## Bi2WO6 (space group Cmce, orthorhombic)
DFT (PBE) results
remark: doubtful
directional harmonic mean hole mass ⟨1/mh*⟩⁻¹: 1.704 mₑ

## Ca2BiTaO6 (space group Pmm2, orthorhombic)
rVV10 results
remark: doubtful
directional harmonic mean hole mass ⟨1/mh*⟩⁻¹: 1.223 mₑ

## WMo3Te8 (space group Pmm2, orthorhombic)
DFT (PBE) results
remark: doubtful
directional harmonic mean hole mass ⟨1/mh*⟩⁻¹: 1.515 mₑ

## GaAlP2 (space group Cm), +2.4% uniaxial strain along [010], other dimensions held
r2SCAN meta-GGA results
directional harmonic mean hole mass ⟨1/mh*⟩⁻¹: 0.372 mₑ
energy difference ΔE with respect to the unstrained lattice: 6.110 meV per atom
stress along the uniaxial loading direction (positive for tension): 3.907 GPa

## Pb2PTaO6 (space group Amm2)
r2SCAN meta-GGA results
directional harmonic mean hole mass ⟨1/mh*⟩⁻¹: 0.812 mₑ

## Cs2KYCl6 (space group Fm-3m, cubic)
DFT (PBEsol) results
remark: doubtful
directional harmonic mean hole mass ⟨1/mh*⟩⁻¹: 2.245 mₑ

## beta-quartz SiO2, +2% (0001) biaxial strain
optB88-vdW results
remark: doubtful
directional harmonic mean hole mass ⟨1/mh*⟩⁻¹: 2.551 mₑ

## GeSi11 (space group P-4m2, tetragonal), under biaxial strain of +3.6% in the (001) plane, other dimensions fixed
DFT-LDA results
remark: doubtful: the gap is so narrow that the bands may be inverted
directional harmonic mean hole mass ⟨1/mh*⟩⁻¹: 0.194 mₑ

## CdZn3O4 (space group Cm, monoclinic)
r2SCAN meta-GGA results
directional harmonic mean hole mass ⟨1/mh*⟩⁻¹: 0.420 mₑ

## SnSiO4 (space group Cc, monoclinic), uniaxially strained by +2.4% along [010]
LAK results
remark: doubtful
directional harmonic mean hole mass ⟨1/mh*⟩⁻¹: 3.775 mₑ

## TiO2 (space group Fm-3m, cubic), with the lattice vectors of ZrO2
LAK results
directional harmonic mean hole mass ⟨1/mh*⟩⁻¹: 0.583 mₑ
experiment: unstrained TiO2 (anatase, I41/amd): hole mass = 0.8 m_e

## Sn3S4Se2 (space group P-3m1, trigonal)
DFT-LDA results
directional harmonic mean hole mass ⟨1/mh*⟩⁻¹: 0.601 mₑ

## Al3PAs2 (space group Cm, monoclinic)
PBE+D3 results
directional harmonic mean hole mass ⟨1/mh*⟩⁻¹: 0.273 mₑ

## LiAg3Cl4 (space group C2/m, monoclinic), under biaxial strain of +3% in the (001) plane, other dimensions fixed
DFT (PBEsol) results
remark: doubtful
directional harmonic mean hole mass ⟨1/mh*⟩⁻¹: 1.070 mₑ

## Rb2K3Cl5 (space group C2/m), +2.4% biaxial strain in the (010) plane
WC results
directional harmonic mean hole mass ⟨1/mh*⟩⁻¹: 1.335 mₑ
energy difference ΔE with respect to the unstrained lattice: 3.647 meV per atom
average in-plane normal stress (+ tensile, − compressive): 0.845 GPa

## Li2TaNbO6 (space group P4/m, tetragonal), under 20 GPa pressure
DFT (PBE) results
remark: doubtful
directional harmonic mean hole mass ⟨1/mh*⟩⁻¹: 0.686 mₑ

## LiNbO3-type ZnSnO3 (space group R3c, rhombohedral), uniaxially strained by -2% along [11-20]
DFT (PBEsol) results
directional harmonic mean hole mass ⟨1/mh*⟩⁻¹: 2.000 mₑ
energy difference ΔE with respect to the unstrained lattice: 3.216 meV per atom
stress along the uniaxial loading direction (positive for tension): -4.336 GPa

## ZrGeSi2O8 (space group C2/m, monoclinic), under 2 GPa pressure
DFT (PBEsol) results
directional harmonic mean hole mass ⟨1/mh*⟩⁻¹: 1.484 mₑ